Compound	System	Functional	Remark	Result
RhF adsorbed on the Rh(111) surface precovered with 15.9 × 10^14 Si atoms/cm²	1.01 nm² cell	rev-vdW-DF2	-	Bader net charge Q_ads -1.28 e; ΔΦ_ads 0.75 eV; highest harmonic vibrational frequency of the adsorbate 558 cm^-1
an O vacancy holding one H in amorphous InGaZnO4 (cooled at 3 K/ps)	charge +1, with H bonded to Ga at 1.56 Å, Zn at 2.23 Å, and 2.52 Å from the nearest O	r²SCAN	a learned potential made the glass; this method's wavenumbers just missed their lab check	wavenumber of the stiffest harmonic H mode 1901 cm^-1; net charge on H by Bader partitioning -0.41 e